First-principles data

1. Ca2GaSi (Amm2), (010) slab, 13.2 Å film: PBEsol average DOS within approximately ±0.2 eV of the Fermi level 0.479 states/eV per atom
2. K2MgGeSe4 (I-42m), (001) slab, 10.0 Å film: HSE06 ionization potential (IP) 5.64 eV
3. Bi2Sb2S3Te3 (C2/m), neutral S vacancy (6-fold site), 30-atom cell: HSE06+D3(BJ) computed gap between the highest occupied and lowest unoccupied levels 0.189 eV
4. Zr3S2Se4 (P3m1), P substituting for S (site 2 of 2), 25% P: r²SCAN+D3(BJ) a 3.749 angstrom, c 18.05 angstrom, ⟨dNN⟩ (dopant site, 3-fold coordination) 2.604 angstrom, relative change in mean atomic volume -0.759 %
5. NiCu (C2/m), (001) surface, 15.4 Å film: PET-OMat-S (machine-learned potential) surface energy 2.17 J/m2
6. SnSi3CGe3 (R3m): LDA average volume per atom 19.2 Å³/atom
7. Cu2I3 (Cc), Hg dopant on a Cu site (site 2 of 2), 1 in 12: MACE-MPA-0 (machine-learned potential) ΔE_sub -0.36 eV
8. Ti3PtSi4 (Pm): HSE06 average DOS within approximately ±0.4 eV of the Fermi level 0.418 states/eV per atom
9. Ni3AuSn6 (R-3m), (11-20) slab, 4.3 Å film: r2SCAN ⟨dNN⟩ 2.586 angstrom, extent of the slab's atomic coordinates along the surface normal 2.386 angstrom, shortest nearest-neighbor distance 2.538 angstrom
10. Cu2HgSiS2Se2 (C2), B dopant on a Si site, 1 in 4: r2SCAN a 11.82 angstrom, b lattice parameter 5.552 angstrom, c 5.569 angstrom, ⟨dNN⟩ (dopant site, 4-fold coordination) 2.024 angstrom, relative change in mean atomic volume -2.497 %
11. SrCa2Te3 (Immm), (010) slab, 6.4 Å film: HSE06 E_vac − E_CBM 2.43 eV
12. LaSeO3F (P21/m), (001) slab, 13.4 Å film: HISS computed Eg^dir 6.270 eV